Compound	Symmetry	experimental value	Method	ΔH_f [eV atom⁻¹]
hexagonal Os3Ta5C	P6_3/mcm	-	r2SCAN	-0.34
tetragonal Ag5Pd2Nd	I4/mmm	-	PBEsol	-0.30
hexagonal AgCl	P6_3/mmc	AgCl (Fm-3m): formation enthalpy -127 kJ/mol (298.15 K)	PBE	-0.47
okayamalite (Ca2SiB2O7)	-	-	HSE06	-2.95
RbCaI3	Pnma	-	PBE	-1.60
triclinic NiRb2O3	P-1	-	r2SCAN+U	-1.17
tetragonal AuFeF6	I4/m	-	r2SCAN+U	-1.80
orthorhombic Fe2CuSe4	Pban	-	r2SCAN+rVV10	-0.28
KTaCl6	P312	-	r2SCAN	-1.78
OsO4	C2/c	formation enthalpy -394.1 kJ/mol, or -0.8169 eV/atom (yellow, 298 K)	r2SCAN	-1.02
Pb2BiVO6	Cmc21	-	r2SCAN	-1.80
tetragonal InAuTl2S4	I4/mcm	-	HSEsol	-0.36
orthorhombic FeCsSe2	Immm	-	r2SCAN+rVV10	-0.97
monoclinic GaZn2SbN4	Pc	-	r2SCAN+D4	-0.23
ThAuIn	P-62m	-	r2SCAN	-0.68
tetragonal Os2Ta2Ti	I4/mmm	-	PBE	-0.45
orthorhombic PdCs2Se4	Pmna	-	r2SCAN+rVV10	-0.84
rhombohedral Zn2P2Se6	R-3	-	vdW-DF-cx	-0.28
FeF2	C2/m	FeF2 (P42/mnm): formation enthalpy -703 kJ/mol (298 K)	r2SCAN+U	-2.51
SmZn5	P6/mmm	-	PBE	-0.30
orthorhombic C3O3N3Cl3	Cmcm	-	r2SCAN+D4	-0.30
hexagonal EuLiSb	P6_3/mmc	-	r2SCAN+rVV10	-1.10
MnHPO4	Cc	-	r2SCAN+U	-2.17
monoclinic TiAlCsO4	C2/m	-	r2SCAN+rVV10	-3.09